triclinic Ta2NbN3S3 [P-1, #2]
functional: r2SCAN
energy of formation: -1.13 eV/atom

Cu2ZnI2Cl4 [P2]
functional: HSE06
calculated least direct gap: 0.58 eV

cubic Y2PdCd [Fm-3m, #225]
functional: PBEsol
volume: 22.8 Å³/atom

tetragonal CaAg2As2 [I4/mmm, #139]
functional: r2SCAN
density: 6.37 g/cm³
energy above competing phases: 90 meV/atom
cohesive energy: 3.16 eV/atom
states at Fermi level: 0.39 per eV per atom

Li5Al3Si2P2 [P-4m2]
functional: HSE06
calculated least direct gap: 1.03 eV
density: 1.94 g/cm³
energy above competing phases: 9 meV/atom

InSe [C2/m]
functional: HSE06
calculated least direct gap: 1.93 eV
expt.: InSe (layered): smallest direct gap 1.42 eV (optical)

monoclinic PtSi2P2 [P21, #4]
functional: r2SCAN
density: 6.20 g/cm³
cohesive energy: 4.83 eV/atom
states at Fermi level: 0.033 per eV per atom

hexagonal SrAgP [P63/mmc, #194]
functional: AMSET without the carriers' screening of phonons (r2SCAN's bands fitted to HSE06's, with spin-orbit coupling)
share of polar phonons in the pure crystal's scattering of electrons at 600 K: 94 %

orthorhombic Cs3SbO4 [Pnma, #62]
functional: HSE06
calculated band gap: 4.65 eV

rhombohedral Ca2AsI [R-3m, #166], temperature: 300, doping: 19
functional: a constant relaxation time in r2SCAN with spin-orbit coupling
Seebeck coefficient with 10¹⁹ electrons per cm³ at 300 K from the bands alone: -304 μV/K
Seebeck coefficient with 10¹⁹ holes per cm³ at 300 K from the bands alone: 282 μV/K

cubic Sn2Ta2O7 [Fd-3m, #227]
functional: r2SCAN
density: 7.87 g/cm³
cohesive energy: 6.21 eV/atom
expt.: density 8.33 g/cm³ (sukulaite, synthetic)

triclinic HBTeO4 [P1, #1]
functional: r2SCAN, static, by perturbation theory
powder-averaged static d: 5.96 pm/V
largest static d for like polarisations: 10.79 pm/V

rhombohedral BiSbSe2S [R3m, #160]
functional: r2SCAN+rVV10
energy of formation: -0.36 eV/atom

hexagonal LaGa2 [P6/mmm, #191]
functional: isotropic Eliashberg theory in r2SCAN
superconducting temperature by isotropic Eliashberg theory in r2SCAN: 2.6 K

hexagonal actinium fluoride (AcF3) [P63/mmc, #194]
functional: r2SCAN+rVV10
energy of formation: -4.61 eV/atom

hexagonal BaHgO2 [P6322, #182]
functional: r2SCAN
density: 7.25 g/cm³
energy above competing phases: 48 meV/atom
cohesive energy: 3.78 eV/atom